Calculated properties

PBE0-D3(BJ)/SMD//B3LYP-D4 with no outer waters run on aqueous conversion of [Ru(SO4)(OH)(H2O)4]⁻ (octahedral, singlet, ligand bound by 1 sulfuryl O) to [Ru(SO4)(OH)(H2O)3]⁻ (octahedral, singlet, ligand bound by 2 sulfuryl O), balanced by liquid water; ligand, in any protonation state: sulfate (remark: not checked against measurements) finished: standard Gibbs energy change at 25 °C = 21.4 kJ/mol
r2SCAN meta-GGA run on Ga-Zn-O in the amorphous phase (Ga:Zn at. ratio 1:1), O atom (bonded to 2 Ga and 2 Zn; 3.46 Å from the defect) at an O vacancy holding one H (charge -1; as H on metal; the missing O was bonded to 2 Ga and 2 Zn; nearest metals Ga at 1.7 Å, Zn at 2.1 Å, Ga at 2.3 Å, Zn at 2.4 Å and Zn at 2.8 Å) (remark: such values missed their lab check; a learned potential made the glass; it may ionize in a larger cell; metals trap two of the electrons) finished: ¹⁷O quadrupole coupling C_Q (eQV_zz/h) = -3.10 MHz, EFG asymmetry parameter η = 0.35
HSEsol run on zircon (ZrSiO4), H_i-Al_Si pair, minimum-energy configuration at every charge state (remark: the pair may not be bound; not checked against measurements) finished: algebraically smallest eigenvalue of Pij, the elastic dipole tensor, in the -2 charge state with EF at the valence-band edge (positive if the crystal expands) = 6.7 eV, elastic dipole P_mid (intermediate eigenvalue, positive for outward expansion of the crystal), charge -2, EF = VBM = 10.3 eV, P_max(q = -2, EF = E_VBM), largest eigenvalue of the elastic dipole tensor (positive = expansion) = 26.6 eV
r2SCAN meta-GGA run on H-decorated C_Si near the (001) Si–Si4O5N2 interface, Si side of interface 1, d = 3.5 Å (remark: one site in one model; shallow levels aren't counted) finished: most stable charge state over the full Si bandgap = 0.00 e
HSE06 hybrid DFT run on zircon-type hafnium(IV) silicate, La_Hf-La_Hf pair, charge 0, spin 1, about C1 symmetry, nucleus: O with 1 Si at 1.61 Å and 2 La at 2.35 to 2.39 Å, 5.57 Å from the atom with the most spin (remark: the defect's images may have set the spin's place) finished: net p-electron spin within the atom's projector augmented-wave sphere = 0.310 electrons
DD-RSH-CAM run on cubic dysprosium sesquioxide, Ce_Dy, 8a site, CN = 6 (O), d_avg = 2.28 Å finished: d_min(Ce–O), q = +1 = 2.23 Å, off-center distance of the Ce dopant, charge state +1 = 0.00 Å, d_min(Ce–O), q = 0 = 2.35 Å, off-center distance of the Ce dopant, charge state 0 = 0.00 Å, d_min(Ce–O), q = -1 = 2.35 Å, off-center distance of the Ce dopant, charge state -1 = 0.14 Å
rev-vdW-DF2 run on the reaction Co(iPr-amd)2* → Co(CH3CH(CH2)NC(CH3)NCH(CH3)CH3)(iPr-amd)* + H* on Co/Si-terminated CoSi(100) precovered with 3.8 I per nm², 1.56 nm² cell, iPr-amd: N,N'-diisopropylacetamidinate (remark: the barrier may be too high, as the path starts above the reactants' lowest state; the search may have missed a lower arrangement of the layer) finished: length of the breaking C-H bond in the transition state = 1.82 Å, magnitude of the TS imaginary frequency with the slab atoms held fixed = 313 1/cm, Bader charge on the adsorbate in the transition state (net) = 0.16 e, zero-point energy correction to the forward activation energy = -0.16 eV
ωB97M-V/SMD//B3LYP-D4 run on aqueous Sn-O scission with H3PO4 as the etching species (Sn(OH)F2-OSn(OH)3 cluster for SnO2), 3 additional explicit H₂O, etchant at 1 mol L⁻¹, path starting with binding of the new group at the metal center (remark: this method missed its lab check; rough, as its top isn't a saddle; the metal has fewer neighbors than in many solids, so may react far more easily than its film; the metal may hold too few waters; ωB97M-V's barriers on metals are below measured ones; forms with a further bridge, which can be much lower, were left out) finished: ΔG‡ at 25 °C (maximum rise in G from the reactants or any prior minimum) = 50.2 kJ/mol, log₁₀(k_TST/s⁻¹) per bond (25 °C, [etchant] = 1 M) = 4.0
a mean-field microkinetic model on RPBE//rev-vdW-DF2 (worse than guessing on published processes) run on thermal ALD of TiSi2 on Si-terminated C49-TiSi2(021) (axes a < c < b) from Ti(CH3CH(CH3)O)4, then Si2Cl6, then H2, doses: 10 Pa for 2 s then 100 Pa for 10 s then 100 Pa for 10 s, with 5 s purges (remark: this model missed its lab check; growth from the precursor alone may be false; the model has no sink for the precursor's carbon, so any that stays limits growth; no growth of TiSi2; that may be false, as this functional puts deposition too far uphill) finished: net Si GPC at 100 °C = 0.00 atoms/nm², net Ti GPC at 100 °C = 0.00 atoms/nm², net Si GPC at 200 °C = 0.00 atoms/nm², net Ti GPC at 200 °C = 0.00 atoms/nm², net Si GPC at 300 °C = 0.00 atoms/nm², net Ti GPC at 300 °C = 0.00 atoms/nm²
HSE06 on r2SCAN geometries run on Ga-Zn-O in the amorphous phase (Ga:Zn at. ratio 1:2), Zn atom (bonded to 4 O; 3.86 Å from the defect) at an O vacancy with one H 2.8 Å away (charge -1; as H on metal; the missing O was bonded to 3 Ga; the metals nearest to the vacant site are Ga at 1.5 Å, Ga at 1.6 Å, Ga at 2.5 Å, Zn at 3.3 Å and Zn at 3.7 Å) (remark: such values missed their lab check; a learned potential made the glass; metals trap two of the electrons, and in HSE06 such forms are almost never as stable as charge +1) finished: nuclear quadrupole coupling constant C_Q of ⁶⁷Zn = 28.2 MHz
RPBE on rescaled rev-vdW-DF2 geometries run on Ti substituting for one Mo atom at a depth of 2.5 Å in Mo(111) (remark: the same calculation in rev-vdW-DF2 missed its lab check on pure metals) finished: E_sub (Ti replacing Mo, solid Ti and Mo as references) = -0.57 eV, energy of segregation from the corresponding site 5.2 Å deep to this site (negative if favorable) = -0.04 eV
DD-r2SCAN run on 3C-gallium monophosphide, v_Ga, total magnetic moment 3 μB for q = 0 and 2 μB for q = -1 (remark: the spin is unsure) finished: (0/−) thermodynamic transition level above the valence band edge = 0.57 eV, (0/−) thermodynamic transition level below the conduction band edge = 1.78 eV
optB88-vdW//rev-vdW-DF2 run on cyclo[C(CHC)CH(O)CHCHCH](ads) on Rh(100) (remark: the same calculation in rev-vdW-DF2 missed its lab check) finished: formation energy relative to CH4(g), H2O(g) and H2(g) = 6.88 eV
r2SCAN meta-GGA run on 2H-WS2 (P63/mmc), C on S's site next to Mo on W's site, 2H polytype, at the measured lattice, charge 0, Cs symmetry, local vibrational mode: the 3rd highest of 5, mainly a stretch of Mo-C finished: fractional contribution of the defect's carbon atom to the kinetic energy of the mode = 0.92, kinetic energy distribution (KED) fraction for one molybdenum atom 2.02 Å from the defect's carbon = 0.06, vibration angle of the defect's C atom with respect to the c-axis = 57 °
TASK on r2SCAN+rVV10 geometries run on shorted capacitor of polar (Pca21) Hf0.5Zr0.5O2 (001) on Ti-ended TiN(111) and under Al(111), 8 cation planes thick, ordered alloy, rock-salt TiN and fcc Al strained to fit the film, abrupt single-domain model, polarization counted from cubic fluorite, at the top electrode (remark: the same calculation in r2SCAN+rVV10 missed its lab check; the top electrode is strained by up to 6.9%; an electrode reconstructed; includes any change in the interface's bonding) finished: Φn(P away from electrode) − Φn(P toward electrode) = -0.56 eV
r2SCAN meta-GGA run on Al-on-Si substitution at the tetragonal-MoSi2(110)/3C-SiC(111) coincidence interface, Si-terminated on the SiC side, lowest-energy site, one solute atom per 0.71 nm², 4:9 surface unit cell match, twist angle 0.1°, SiC strain -2% and -2.3% (remark: an idealized interface, with no sites tried inside the SiC) finished: shortest Al-Si distance from the solute = 2.56 Å, shortest Al-Mo distance from the solute = 2.65 Å, shortest Al-C distance from the solute = 2.86 Å, Bader charge of the Al solute = 1.94 e, Voronoi polyhedral volume of the Al solute atom = 14.2 Å3
optB88-vdW//rev-vdW-DF2 run on reaction Al(N(CH3)2)3* → Al(N(CH3)2)2* + N(CH3)2* on Al/Ni-terminated NiAl(110) precovered with 2.4 Me-amd per nm², 1.64 nm² cell, Me-amd: N,N'-dimethylacetamidinate (remark: the same calculation in rev-vdW-DF2 missed its lab check on clean surfaces' barriers; the saddle has no imaginary mode on a rigid slab; any barrier to entering the layer is left out) finished: apparent activation energy relative to the gas-phase reactant = -0.52 eV
ωB97M-V/C-PCM//B3LYP-D4 run on Si-N bond breaking by aqueous N(CH3)4⁺/OH⁻ etchant in the Si nitride model cluster Si(NHSiH3)(OH)2-NHSiH3, extra explicit H2O: 3, etchant: 1 mol/L, preassociated, mechanism: associative (remark: this method missed its lab check) finished: complexation free energy at 25 °C (reactant complex minus separated reactants) = -20.1 kJ/mol, Gibbs free energy of the first transition state (Si-O bond formation) relative to the separated reactants at 25 °C = 29.3 kJ/mol, Gibbs energy change from the separated reactants to the first intermediate (adduct) at 25 °C = 0.0 kJ/mol, free energy of the hydrogen-transfer transition state TS2 with respect to the isolated reactants at 25 °C = 38.8 kJ/mol, Gibbs free energy of the second intermediate (adduct) relative to the separated reactants at 25 °C = 37.0 kJ/mol, Gibbs energy ΔG of the post-reactive complex relative to the reactants at infinite separation (25 °C) = -39.7 kJ/mol
PBEsol on HSE06 geometries run on 2H-aluminium nitride, Na_Al, charge -1, spin 1/2, about Cs symmetry, nucleus: Al with 4 N at 1.87 to 1.88 Å, 1.88 Å from the atom with the most spin, mean of 2 alike (remark: the isotropic part lacks core polarization) finished: ²⁷Al isotropic hyperfine coupling constant = -20.4 MHz, axial part b of the aluminum-27 hyperfine interaction (A∥ = A_iso + 2b) = 0.66 MHz
r2SCAN meta-GGA run on SiO2/Si(001) (model 3), Si dangling bond (backed by three Si, a centre of the Pb family) near the interface, 0.9 Å into the Si from interface 1, total charge 0, reaction: Si-H + NH3 → Si-NH2 + H2 (remark: one path at one site in one model; only H's modes are counted, with one too many at the saddle; not checked against measurements) finished: ZPE(TS) − ZPE(initial state), H isotope = -0.085 eV, zero-point correction to the forward migration or reaction barrier for ²H = -0.060 eV, zero-point energy correction to the reverse barrier for hydrogen = 0.076 eV, ΔE_ZPE,rev (D) = 0.053 eV, ZPE correction to ΔE_rxn with ordinary hydrogen (protium) = -0.160 eV, ZPE correction to the reaction energy (D) = -0.113 eV
PBEsol ΔSCF on HSE06 geometries run on amorphous InGa3Zn2O8 capped with amorphous HfO2, O atom (bonded to 1 H at 0.97 Å, 1 Zn at 2.02 Å, 1 In at 2.18 Å and 1 Hf at 2.30 Å; bonded to the added H; 0.1 Å into the amorphous InGa3Zn2O8 from the interface) at a Ga vacancy with added H (charge +1; spin moment 1 μB; 1.4 Å into the amorphous InGa3Zn2O8 from the interface) in a stack (remark: atoms' shifts narrowly missed their lab check; one small model of the interface; includes a wider rearrangement of the stack; atoms move off their sites; the passivant doesn't stay bonded at the defect) finished: O 1s core-level shift in the initial-state approximation, with respect to the same atom in the absence of the defect = 1.37 eV, O 1s ΔBE, final-state part (with defect minus without, same atom) = 0.69 eV
RPBE run on Σ7 (111) twist GB in fcc Cu containing H, solute coverage of 0.86 nm⁻² (remark: the same calculation in r2SCAN missed its lab check) finished: E_seg at the most stable site (reference: most stable site in bulk Cu, negative = bound) = -0.11 eV
r2SCAN meta-GGA run on baddeleyite (zirconium(IV) oxide), N_O, on O bonded to 3 Zr at 2.09 Å on average, magnetization 0 μB per cell at charge +5 and 1 μB per cell at charge +4 (remark: it has rearranged away from the named sites; a lower electronic state was found; the host also self-traps holes; such barriers missed their lab check, and real ones can be far lower) finished: classical h⁺ capture barrier (CCD curve crossing, q_initial = +4) = 0.25 eV, nonradiative hole capture barrier in the Marcus approximation, charge state +4 before capture = 0.23 eV
r2SCAN+rVV10 run on W(NtBu)2(NMe2)2 adsorbed on hydroxylated rutile SnO2(110), with 4.7 terminal OH and 4.7 bridging OH per nm², adsorbed without dissociation, 0.58/nm² (remark: the gap nearly closes, so it's sensitive to the cell and method; at best metastable, as a reacted form is lower in r2SCAN+rVV10) finished: shortest nonbonded H···H distance between adsorbate and surface = 2.05 Å, largest W-N bond length change, adsorbed minus free molecule = 0.012 Å
PBEsol on HSE06 geometries run on HfZrO4 (Pc), Co on Hf's site, polar orthorhombic phase, Hf and Zr in alternate (001) planes, charge +1, spin 1, about C1 symmetry, nucleus: Zr with 7 O at 2.08 to 2.29 Å, 3.63 Å from the atom with the most spin (remark: hardly checked against measurements for such a metal; a lower, rearranged state exists; the ground state is unsure; another electronic state than HSE06's; the isotropic part is numerically unsure by about 3 MHz; the isotropic part lacks core polarization) finished: isotropic hyperfine parameter a for zirconium-91 = -2.42 MHz
r2SCAN+rVV10 run on F/NH-terminated a-Si3N4 (4.3 F/nm², 4.3 NH/nm²), etch step (*N)3SiF + HF(g) + NH3(g) → (*N)2SiF2 + *NH + NH3(g) (HF breaking the Si-N back bond, with NH3 as the proton's relay), Si site, starting coordination 1 F (1.58 Å) + 3 N (1.73, 1.77, 1.80 Å), rupture of the 1.80 Å bond, lateral cell area 1.16 nm² (remark: its edge-sharing tetrahedra may be unusually reactive; one patch of a glass that a learned potential made; one site of one small amorphous model; the surface is metastable, as it has a lower form) finished: vibrational zero-point energy of the separated products relative to that of the separated reactants = 0.13 eV
r2SCAN+rVV10//rev-vdW-DF2 run on Mo((CH3)3CN)(N(CH3)2)2 adsorbed on Mo/Si-terminated tetragonal MoSi2(110) (remark: the same calculation in rev-vdW-DF2 missed its lab check) finished: E_f (vs. Mo(s), CH4(g), NH3(g), H2(g)) = 5.07 eV
HSE06-D3(BJ)//r2SCAN+rVV10 run on Si0.5Ge0.5(100)-2×1 capped with one Cl per dimer atom, etch step Cl(g) → Cl (on its neighbour Si), with none of the surface's bonds parted (the first reaction of Cl• near the Si-Si back bond of (*Ge)(*GeCl)(*Si)SiCl), cell area 1.22 nm² (remark: this method missed its lab check on barriers; another bond may react more easily; its electronic state is in doubt; one random arrangement of the alloy; semilocal DFT tends to lower or remove radicals' barriers; the etchant has already bound at the start; the saddle may be that of another motion) finished: ETS − EIS = 0.07 eV
r2SCAN+rVV10 run on HfO2(001) (monoclinic, hydroxylated, bridging OH at 7.6 nm⁻²), surface Hf atom (bonded to 6 O; 1.5 Å below the adsorbate-free surface's top heavy atom) beside reacted Zr(NMe2)4 (turned into C8H26N4Zr (with H2 from the slab, on O)), coverage 0.95 × 10¹⁴ cm⁻² (remark: other products may be lower) finished: shortest Hf-O bond distance = 1.99 Å, length of the longest hafnium–oxygen bond = 2.38 Å
HSE06 ΔSCF on r2SCAN+rVV10 geometries run on TiO2(001) (anatase, hydroxylated, terminal OH at 4.7 nm⁻²), C atom (bonded to 2 H, N and C; one of 2 alike) of intact adsorbed trimethyl(pyrrolidino)silane, coverage 0.78 × 10¹⁴ cm⁻² (remark: not checked against measurements; the real surface's full reconstruction is left out; at best metastable, as a reacted form is lower) finished: core-level C 1s binding-energy shift (relative to C bonded to 2 H, N and C in gaseous SiMe3(NC4H8)) = -0.49 eV
r2SCAN with HSE06 band edges run on rhombohedral barium metatitanate, Mn_Ba, atoms exchanged with reservoirs of the pure elements (remark: not checked against measurements) finished: formation energy with the Fermi level at midgap = 3.61 eV, most stable charge state with the Fermi level at midgap = 1 e
r2SCAN ΔSCF on r2SCAN+rVV10 geometries run on am-Al2O3 with a surface OH concentration of 7.2 per nm², Hf atom (in a molecule with no bond to the surface; bonded to 12 C) of intact adsorbed HfCp2Me2, coverage 0.90 × 10¹⁴ cm⁻² (remark: its lab check passed, but had no case like this; one small patch, and a learned potential made the glass; the surface is metastable, as it has a lower form; its calibration, in a metal, may not carry over; less sure for a transition metal in a compound) finished: Hf 4f7/2 core-level binding energy (CLBE, from the surface's pre-adsorption vacuum level, aligned to one measured peak) = 20.33 eV